Computed values

Task: estimate the DFT (PBEsol) result for monoclinic ScLuGe$_{2}$O$_{7}$ [C2].
Answer: average volume per atom 12.9 Å3/atom

Q: What does SevenNet-l3i5 (machine-learned potential) give for Cr3AlN2 [P63/mmc] (remark: without LO-TO splitting)?
A: The maximum zone-center phonon frequency (no LO-TO splitting) is 504 cm⁻¹.